Computed values

## polar orthorhombic (Pca21) ZrO2 with Zn on 3.12% of the cation sites and compensating vacancies on 1.56% of the O sites, (001) film at +2% biaxial strain, one quasi-random Zr31ZnO63 cell, uniform polarization reversal with oxygen crossing the cation planes, through Pbcm
PBEsol results
remark: the same calculation in r2SCAN+rVV10 missed its lab check; real films switch at far lower fields
intrinsic coercive field for forward switching, from the steepest slope of the energy path: 13.6 MV/cm
ideal coercive field from the steepest point of the switching energy profile, backward: 13.6 MV/cm